DFT results

We ran HSE06 on Pb1 S2 Sn1 [No. 26] and found that its computed minimum direct energy gap is 1.72 eV.
When Co3 Cr1 H4 O8 [No. 2] is calculated with HSE06, the computed minimum direct energy gap is 3.40 eV.